First-principles data

## BiInS3 (001) (Pnma), 19.5 Å film
SG4 results
remark: doubtful: it includes the strain energy of another functional's geometry
E_surf: 0.10 J/m²